Computed values

Within r2SCAN on a learned potential's geometries, an extra B atom in amorphous Ta4N5 (mean over cells) (remark: a learned potential made the glass; too high, as those sites weren't relaxed in DFT) is found to have a median relative site energy vs. the most stable site, other sites only of 2.72 eV.
an extra O atom in amorphous ZrB2 (mean over cells) was studied in r2SCAN on a learned potential's geometries (remark: a learned potential made the glass; too high, as those sites weren't relaxed in DFT), where its median relative site energy vs. the most stable site, other sites only equals 2.82 eV.